DFT results

formula, space group, system, functional, result
RuNi5, Pmmn, "(001) surface, 10.0 Å film", r2SCAN, average nearest-neighbor distance 2.418 angstrom; separation of the film's two opposite outermost atomic planes 8.723 angstrom; closest atom–atom distance 2.332 angstrom
Pt-Zn-In compound PtZnIn, -, "(110)-oriented slab, ~11 Å thick, outermost In replaced by Al", PBEsol, average nearest-neighbor distance 2.537 angstrom; out-of-plane distance between the outermost atoms 8.361 angstrom; substituent–host NN distance in the slab 2.420 angstrom
La-Ir-Al compound LaIrAl₂, R3m, "(11-20) surface, 8.7 Å thick layer", r2SCAN, average nearest-neighbor distance 2.590 angstrom; separation of the film's two opposite outermost atomic planes 6.764 angstrom; closest atom–atom distance 2.481 angstrom
Ba-Sr-In compound BaSr₂In₃, -, "(101)-oriented slab, around 8 Å thick, {310} surface in the parent cubic setting, substitutional Al on the outermost In sites", PBEsol, average nearest-neighbor distance 3.286 angstrom; out-of-plane distance between the outermost atoms 6.088 angstrom; substituent–host NN distance in the slab 2.909 angstrom
sodium thallium iodide (Na₄TlI₅), Immm, "(001) surface, 11.5 Å thick layer", HSE06, average nearest-neighbor distance 3.150 angstrom; separation of the film's two opposite outermost atomic planes 9.438 angstrom; closest atom–atom distance 3.037 angstrom
Au-Ag-In compound Au₄Ag₅In, -, "(100)-oriented slab, approximately 7 Å thick, indexed in the ordered unit cell, with Pt on the outermost Ag sites", PBEsol, average nearest-neighbor distance 2.728 angstrom; out-of-plane distance between the outermost atoms 5.561 angstrom; substituent–host NN distance in the slab 2.662 angstrom
zinc oxide (ZnO), I4cm, "(110) surface, 4.5 Å thick layer", HSE06, average nearest-neighbor distance 1.897 angstrom; separation of the film's two opposite outermost atomic planes 2.830 angstrom; closest atom–atom distance 1.847 angstrom
hafnium tungsten titanium oxide (HfW₂TiO₈), Immm, "(001) surface, 6.9 Å thick layer", r2SCAN, average nearest-neighbor distance 1.943 angstrom; separation of the film's two opposite outermost atomic planes 6.930 angstrom; closest atom–atom distance 1.850 angstrom